HSE gives a zinc–hydrogen defect pair (Zn_Ga–Hᵢ) in InGaZnO₄ [P2/m, no. 10] (with its cations ordered, in its lowest form at each charge) (remark: not checked against measurements) a lowest principal value of the elastic dipole (positive if it expands the crystal) (charge 0) of 5.5 eV, a middle principal value of the elastic dipole (positive if it expands the crystal) (charge 0) of 6.0 eV and a highest principal value of the elastic dipole (positive if it expands the crystal) (charge 0) of 9.2 eV.

DD-r2SCAN predicts that a strontium dopant on a gallium site (Sr_Ga) in β-Ga₂O₃ (in its lowest form at each charge) (remark: not checked against measurements) has a lowest principal value of the elastic dipole (positive if it expands the crystal) (charge -1, Fermi level at the valence band top) of 18.4 eV, a middle principal value of the elastic dipole (positive if it expands the crystal) (charge -1, Fermi level at the valence band top) of 20.7 eV and a highest principal value of the elastic dipole (positive if it expands the crystal) (charge -1, Fermi level at the valence band top) of 26.6 eV.

r²SCAN predicts that a nitrogen dopant on an oxygen site (N_O) in cubic Y₂O₃ (in its lowest form at each charge) (remark: the supercell may bias an open shell's anisotropy; not checked against measurements) has a lowest principal value of the elastic dipole (positive if it expands the crystal) (charge +2, Fermi level at the valence band top) of -0.3 eV, a middle principal value of the elastic dipole (positive if it expands the crystal) (charge +2, Fermi level at the valence band top) of 4.6 eV and a highest principal value of the elastic dipole (positive if it expands the crystal) (charge +2, Fermi level at the valence band top) of 10.5 eV.

DD-r2SCAN gives the rhodium interstitial (Rhᵢ) in 4H-SiC (in its lowest form at each charge) (remark: not checked against measurements) a lowest principal value of the elastic dipole (positive if it expands the crystal) (charge 0) of 21.1 eV, a middle principal value of the elastic dipole (positive if it expands the crystal) (charge 0) of 25.2 eV and a highest principal value of the elastic dipole (positive if it expands the crystal) (charge 0) of 33.0 eV.

HSE gives a chlorine dopant on an oxygen site (Cl_O) in monoclinic ZrO₂ (in its lowest form at each charge) (remark: not checked against measurements) a lowest principal value of the elastic dipole (positive if it expands the crystal) (charge -1, Fermi level at the valence band top) of 1.5 eV, a middle principal value of the elastic dipole (positive if it expands the crystal) (charge -1, Fermi level at the valence band top) of 10.6 eV and a highest principal value of the elastic dipole (positive if it expands the crystal) (charge -1, Fermi level at the valence band top) of 21.7 eV.

DD-r2SCAN gives F on O's site in monoclinic HfO2 [P21/c] (in its lowest form at each charge) (remark: not checked against measurements) a lowest principal value of the elastic dipole (positive if it expands the crystal) (charge +1, Fermi level at the valence band top) of -3.5 eV, a middle principal value of the elastic dipole (positive if it expands the crystal) (charge +1, Fermi level at the valence band top) of 0.9 eV and a highest principal value of the elastic dipole (positive if it expands the crystal) (charge +1, Fermi level at the valence band top) of 2.9 eV.

r²SCAN predicts that a nitrogen–tin defect pair (N_Si–Sn_Si) in Si (in its lowest form at each charge) has a lowest principal value of the elastic dipole (positive if it expands the crystal) (charge -1, Fermi level at the valence band top) of -13.8 eV, a middle principal value of the elastic dipole (positive if it expands the crystal) (charge -1, Fermi level at the valence band top) of -13.8 eV and a highest principal value of the elastic dipole (positive if it expands the crystal) (charge -1, Fermi level at the valence band top) of 4.2 eV.

r²SCAN predicts that an oxygen–vacancy defect pair (O_N–Va_Al) in AlN (in its lowest form at each charge) (remark: not checked against measurements) has a lowest principal value of the elastic dipole (positive if it expands the crystal) (charge -2, Fermi level at the valence band top) of -10.6 eV, a middle principal value of the elastic dipole (positive if it expands the crystal) (charge -2, Fermi level at the valence band top) of 12.3 eV and a highest principal value of the elastic dipole (positive if it expands the crystal) (charge -2, Fermi level at the valence band top) of 14.1 eV.